Calculated properties

LDA run on PbTiAlSnO₆ in #6 (remark: doubtful: it includes the strain energy of another functional's geometry) finished: formation enthalpy = -2.4 eV atom⁻¹
LDA run on CsLi₂Bi in #59 (remark: doubtful: it includes the strain energy of another functional's geometry) finished: formation enthalpy = -0.5 eV atom⁻¹